Calculated properties

Task: estimate the PBE+D3(BJ) result for ScSbSe2Te (space group R3m).
Answer: B0 38 GPa

Q: What does DFT (LDA) give for Ir₂PtNi (space group #156)?
A: The DOS within ~0.2 eV of EF is 1.462 states/eV per atom and the average vF is 3.164 10⁵ m/s.

In experiments on H2NiO2 (P-3m1), the optical gap is 3.7 eV (approximate, p-type, discharged electrode material, optical absorption).
Task: estimate the DFT-HSE06 result for H₂NiO₂ (space group #156) (remark: not the ground state).
Answer: theoretical E_gap 4.50 eV

Task: estimate the DFT-PBEsol result for CuAl₃ (space group #12) (+2.4% [100] uniaxial strain).
Answer: volume per atom 14.8 A^3/atom